Simulation summary

a-Si-Zn-O (cation ratio Si:Zn = 65:35) | r2SCAN+rVV10 (remark: a learned potential made the glass; this method failed its lab check; its conductivities tend to be low) | k_AF (T = 300 K): 0.732 W m⁻¹ K⁻¹ | thermal diffusivity coefficient at 300 K: 0.382 mm²/s